DFT results

* monoclinic (P21/c) Hf0.5Zr0.5O2 with Ge on 3.12% of the cation sites and uncompensated vacancies on 1.56% of the O sites, stress-free, one quasi-random Zr16Hf15GeO63 cell: DFT-LDA (remark: not checked against measurements) direction-averaged clamped-strain static permittivity 18.7, direction-averaged optical permittivity 5.21, smallest principal component of the clamped static dielectric tensor 15.7, middle principal static relative permittivity at fixed strain 19.4, largest principal static relative permittivity ε^S 21.0
* rutile stannic oxide in P42/mnm, H–Ga complex (H_{i}–Ga_{Sn}), charge 0, atom: O with 1 H at 0.98 Å, 2 Sn at 2.17 Å and 1 Ga at 2.24 Å, 1.0 Å from the defect: HSE06 ΔSCF on r²SCAN geometries (remark: such values missed their lab check) ΔEB(O 1s) relative to the perfect crystal 1.84 eV
* a-InGaZnO4 (cooling rate 270 K/ps), O atom (bonded to 2 In and 1 Ga; 2.49 Å from the defect) at interstitial H (charge -1; as a hydroxyl; nearest metals Zn at 2.1 Å, Ga at 2.3 Å, Ga at 2.5 Å, In at 2.9 Å and In at 3.2 Å): HSE06 on r²SCAN geometries (remark: such values missed their lab check; a learned potential made the glass; metals trap two of the electrons, and in HSE06 such forms are almost never as stable as charge +1; includes a lasting rearrangement of the glass) ¹⁷O QCC (C_Q) 5.26 MHz
* gaseous SiCl2(NHMe2)⁺, doublet, cation of: dichloro(dimethylamine)silicon: ωB97X-D3(BJ) zero-point vibrational energy 2.756 eV
* pseudomorphic Ni on Mo(100), 3 monolayers: r²SCAN+rVV10 (remark: the slab's magnetism may be an artefact) work function (WF) 4.34 eV, minimum interatomic distance between the first monolayer and substrate Mo 2.56 Å, mean Bader charge per first-layer atom -0.33 e, unsigned Hirshfeld spin moment per atom in the outermost layer 1.06 μ_B, surface d-band center vs. EF, top layer -1.67 eV
* clean Mo(110) surface, reaction Hf(NMe2)4 → C8H23HfN4* + H* (by C-H scission; Hf(NMe2)4 = tetrakis(dimethylamido)hafnium) at a full inhibitor layer of (dimethylamino)trimethylsilane (bound by SiMe3(NMe2) → SiC5H14N* + ½ H2; 2.0 per nm²), less one molecule per cell,, in-plane cell area 1.54 nm²: rev-vdW-DF2//r²SCAN+rVV10 (remark: not checked against measurements; its electronic state is in doubt) transition-state energy relative to the separated reactants -1.72 eV, energy barrier with respect to the adsorbed state 0.30 eV, shift of the transition-state energy by the inhibitor, inhibited less uninhibited surface, each at its best site 1.10 eV
* a single Rh adatom on bare GaAs(110): transition-state theory on r²SCAN+rVV10 (remark: this method missed its lab check on barriers; it lies within the top layers, so is no ordinary adatom) site-to-site jump frequency per path along the easiest direction at 25 °C 0.0084 s⁻¹, site-to-site jump frequency per path along the easiest direction at 100 °C 6.6 s⁻¹, site-to-site jump frequency per path along the easiest direction at 250 °C 13000 s⁻¹, site-to-site jump frequency per path along the easiest direction at 400 °C 880000 s⁻¹
* a-InGaO (In:Ga = 2:1), Ga atom (bonded to 4 O; 3.44 Å from the defect) at an O vacancy holding one H (charge -1; as H on metal; the missing O was bonded to 2 In and 1 Ga; nearest metals In at 1.4 Å, In at 1.9 Å, Ga at 2.2 Å, In at 3.4 Å and In at 3.4 Å): r²SCAN (remark: not checked against measurements; a learned potential made the glass; metals trap two of the electrons, and in HSE06 such forms are almost never as stable as charge +1; without the cell's charged background, about 0.2 eV higher per unit of positive charge; with the core hole its sign may differ) initial-state contribution to the Ga 1s binding energy shift from the average over Ga atoms in the defect-free film -0.17 eV, defect-induced initial-state shift in the Ga 1s binding energy of the same atom -0.01 eV